Simulation summary

Crystal; Space group; System; Functional; Remark; Result
Ge2 Sb1 Sc4; I-42d; Ga replacing Sb (GaSb), 1 in 4; DFT (PBEsol); -; substitution energy 0.87 eV
K2 Na1 O4 Sb1 (100) surface; I-4; 6.1 Å film; HSE06 hybrid DFT; -; computed smallest direct gap 4.502 eV
Ca1 In2 Pd4 Sn1; R-3m; neutral In on the Pd site (InPd) (14-fold site), 32-atom cell; r2SCAN meta-GGA; -; "mean outward shift of the defect site's first shell of neighbours 0.041 Å; largest shift of a host atom 0.178 Å"
L12 NbRu3 (311) surface; Pm-3m; 3.5 Å film; DFT-LDA; -; density of states within about 0.2 eV of the Fermi level 1.644 states/eV per atom
high-temperature La2WO6 (010) surface; -; 8.8 Å film; HSE06 hybrid DFT; -; "mean distance to the nearest neighbour 2.013 Å; distance between the film's outermost nuclei 8.071 Å; shortest distance between two atoms 1.713 Å"
Ba4 Nb2 O9; P6_3/m; Sr replacing Ba (SrBa) (site 3 of 3), 1 in 8; r2SCAN meta-GGA; -; substitution energy -0.13 eV
As4 Ga3 In5 Sb4; P1; neutral As vacancy (VAs) (site 3 of 4), 32-atom cell, from the pure elements; HSE06 hybrid DFT; doubtful: it includes the strain energy of another functional's geometry; formation energy 2.25 eV
Ag3Te2; P-421m; (101) surface, 8.3 Å film; PET-OMAD-S (machine-learned potential); doubtful; surface energy 0.25 J/m²
Co1 Li2 S4 Sn1; Pc; Zn replacing Li (ZnLi) (site 2 of 2), 1 in 8; N12; doubtful: it includes the strain energy of another functional's geometry; substitution energy 0.89 eV
Hf2 N7 Nb3 Zr2 (001) surface; C2/m; 14.0 Å film; r2SCAN+SOC; -; density of states within about 0.2 eV of the Fermi level 0.335 states/eV per atom
ordered Ta0.6Nb0.4C (001) surface; Immm; 15.7 Å film; DFT (PBEsol); -; density of states within about 0.2 eV of the Fermi level 0.380 states/eV per atom
Se1 Sr6 Te5; C2/m; Bi replacing Te (BiTe) (site 1 of 3), 1 in 15; GW (G0W0 from r2SCAN); -; "computed widest gap near the Fermi level 1.112 eV; computed gap between filled and empty levels 1.015 eV"